DFT results

Compound; Space group; Case; Method; Remark; Specific surface energy [J/m²]
In2Ti2O7; C2/m; (111) surface; DFT-r2SCAN; -; 1.09
Ga5As3Se3 (132); Pmm2; -; DFT-r2SCAN; -; 0.59
SnSr4N4 (101); P-1; -; DFT-r2SCAN; -; 0.82
NaRb3Te2 (010); Pmn21; -; DFT-r2SCAN; may be polar; 0.31
HgAg2SiTe3S (001); Cm; -; r2SCAN+rVV10; -; 0.34
Pd2LaO4 (100); I41/a; -; DFT-r2SCAN; -; 1.45
FeSr2SbO6 (010); P21/c; -; r2SCAN+U; perhaps lowered by a distortion; 1.40
AlCd2AgTe4 (101); I-42m; -; r2SCAN+rVV10; -; 0.44
Cu4CaP2 (111); P42/mnm; -; DFT-r2SCAN; -; 1.04
SnIn2Fe8 (20-1); C2/m; -; DFT-r2SCAN; -; 1.32
Pd3YS4 (221); Pm-3n; -; DFT-r2SCAN; -; 0.83
Al3Fe14Dy2 (0001); R3m; -; DFT-r2SCAN; -; 2.05
Zn2CaSb2 (10-12); P-3m1; -; DFT-r2SCAN; -; 0.48
Co3U2Si (10-12); P63/mmc; -; DFT-r2SCAN; -; 2.11
VSrLiF6 (10-11); P-31c; -; DFT-r2SCAN; -; 0.57
HgCu2SiTeS3 (110); Cm; -; r2SCAN+rVV10; -; 0.49
Os3TaSc2 (131); Cmmm; -; DFT-r2SCAN; -; 2.75
Be2Sn2AsP3; C2; (111) surface; r2SCAN+rVV10; may be polar; 1.11
NiFe2B (001); I-4; -; DFT-r2SCAN; -; 2.60
GaOF (302); P41212; -; DFT-r2SCAN; -; 0.95
HgAgTeF (211); Pmma; -; DFT-r2SCAN; perhaps lowered by a distortion; 0.14
Sc4Se3S (201); Cmmm; -; DFT-r2SCAN; -; 0.54
Pt4Ho (131); Cmmm; -; DFT-r2SCAN; -; 1.77
InGe2Te3 (011); Immm; -; r2SCAN+rVV10; -; 0.38